{"compound": "amorphous SiO2 after drying, with 1.4 free OH/nm² and exposed, strained Si centers", "system": "O atom (bonded to C and Si; one of 2 alike) of intact adsorbed SiPh(OMe)3, coverage 0.69 per nm²", "method": "PBEsol ΔSCF on r2SCAN+rVV10 geometries", "remark": "its lab check passed, but had no case like this; one small patch, and a learned potential made the glass; the surface is metastable, as it has a lower form; at best metastable, as a reacted form is lower", "BE(O 1s) relative to E_vac of the surface prior to adsorption (single-line experimental calibration) [eV]": 538.86, "ΔBE(O 1s) vs. the substrate peak [eV]": 0.68}
{"compound": "a single Na adatom on Si(100)-(2×1), with one Cl on each dimer atom", "method": "r2SCAN+rVV10", "remark": "this method missed its lab check on barriers; may depend on the cell and k-mesh", "adatom migration barrier for hopping in the most favourable direction [eV]": 0.632}
{"compound": "bare C54-TiSi2(001)", "system": "O atom (bonded to C and Ti; one of 2 alike) of intact adsorbed Ti(OiPr)4, coverage 0.64 per nm²", "method": "PBEsol ΔSCF on r2SCAN+rVV10 geometries", "remark": "its lab check passed, but had no case like this; the thin slab distorts; the surface is metastable, as it has a lower form", "O 1s core-level binding energy (CLBE, Fermi-level reference, aligned to one measured peak) [eV]": 530.95}
{"compound": "amorphous In-Ga oxide (In:Ga = 1:2)", "system": "O atom (neighbours Ga at 1.85 Å (which has 5 O), Ga at 1.91 Å (3 O), In at 2.12 Å (6 O); 2.61 Å from the defect) at an O vacancy holding one H (charge -1; as H on metal; the missing O was bonded to 2 Ga; nearest metals Ga at 1.4 Å, Ga at 1.7 Å, Ga at 2.6 Å, In at 2.9 Å and In at 3.5 Å)", "method": "LAK on r2SCAN geometries", "remark": "such values missed their lab check; a learned potential made the glass; metals trap two of the electrons, and in HSE06 such forms are almost never as stable as charge +1", "electric quadrupole coupling constant C_Q of the O-17 nucleus [MHz]": 4.49, "electric field gradient asymmetry parameter": 0.42}
{"compound": "Ta at the Σ5 [001] symmetric tilt grain boundary with (310) boundary plane in fcc Ir", "system": "substituting for Ir, 4.28 solute atoms per nm²", "method": "PBEsol + Landauer transport", "remark": "the same calculation in r2SCAN missed its lab check on pure metals' clean boundaries; may not be converged", "excess specific resistance relative to the clean boundary [fΩ m²]": 0.195, "Sharvin-corrected specific resistance [fΩ m²]": 0.979, "mean electron reflection probability [%]": 66.8, "specific Landauer conductance (per unit area) [×10¹⁵ S/m²]": 0.6825}
{"compound": "rutile germanium dioxide", "space_group": "No. 136", "system": "silicon–gallium defect pair (SiGe–GaGe), in its lowest form at each charge", "method": "HSE", "remark": "not checked against measurements", "ε(+/0) − Ev [eV]": 0.03, "∂(ε(+1/0) − E_VBM)/∂P [meV/GPa]": -10, "pressure dependence of the (+1/0) level depth below EC, d(EC − ET)/dP [meV/GPa]": 62}
{"compound": "amorphous ternary oxide containing gallium and zinc in a mole ratio of 5 to 1", "system": "O atom (bonded to 2 Ga and 1 Zn; 2.79 Å from the defect) at interstitial H (charge -1; as H on metal; nearest metals Ga at 1.6 Å, Ga at 2.7 Å, Ga at 3.2 Å, Ga at 3.2 Å and Zn at 3.4 Å)", "method": "LAK on r2SCAN geometries", "remark": "such values missed their lab check; a learned potential made the glass; usually not the lowest form at this charge; includes a lasting rearrangement of the glass", "electric quadrupole coupling constant C_Q of the O-17 nucleus [MHz]": 4.02}
{"compound": "bare (0001) β-Si3N4", "system": "C atom (bonded to 3 H and C; 2.6 Å above the adsorbate-free surface's top heavy atom) of intact adsorbed AlEt3, coverage 0.67 per nm²", "method": "r2SCAN+rVV10", "remark": "the surface is metastable, as it has a lower form; at best metastable, as a reacted form is lower", "bond length d(C-H) [Å]": 1.09, "interatomic distance between bonded C atoms [Å]": 1.53}
{"compound": "pristine m-ZrO2(-111)", "system": "ordered monolayer of the carboxylic acid C7HF5O2 (R-COOH → RCOO* + H*, R = pentafluorophenyl, H* on a surface anion), 3.38 molecules per nm², 3 per cell", "method": "rev-vdW-DF2", "remark": "this kind of calculation missed its lab check; such tilts were far too large", "mean θ_tilt (tail axis to surface normal) [°]": 12.3}
{"compound": "reactant complex of the gas-phase oxidative addition Cu(acac) + CH3CH2I → Cu(C2H5)(acac)I", "system": "singlet; acac: acetylacetonate", "method": "PW6B95-D3(BJ)//ωB97X-D3(BJ)", "remark": "not checked against measurements", "enthalpy minus the summed enthalpies of the isolated reactants, all at 298 K [kJ/mol]": -91.0}
{"compound": "slab of Al0.25Ga0.75N with Si3N4-covered polar faces", "system": "Si atom (bonded to 4 N at 1.68 to 1.85 Å; 2.4 Å from the defect's centre; 1.6 Å into the amorphous Si3N4 from the interface at the N face (000-1) of Al0.25Ga0.75N) at an N vacancy (charge +3; 0.8 Å into the Al0.25Ga0.75N from the interface at the N face (000-1) of Al0.25Ga0.75N) in a stack", "method": "PBEsol ΔSCF on HSE06 geometries", "remark": "atoms' shifts narrowly missed their lab check; one small model of the interface; a final state kept from drawing electrons into an empty level; the frozen core made Si's shifts 12% too large in test molecules", "Si 2p core-level shift relative to the same atom in the defect-free structure [eV]": 1.43, "initial-state contribution to the Si 2p core-level shift relative to the same atom without the defect [eV]": 1.49, "Si 2p chemical shift due to final-state effects, relative to the same atom in the defect-free system [eV]": -0.06}
{"compound": "(10-14) MgCl2 surface", "system": "ligand transfer Cl* + Si(CH3)3(NMe2) → NMe2* + SiCl(CH3)3, which hands NMe2 to a top Mg atom (originally bonded to 5 Cl), 1.56 nm² cell", "method": "r2SCAN+rVV10", "remark": "not checked against measurements; includes a rearrangement after desorption", "desorption energy of the product molecule [eV]": -0.68}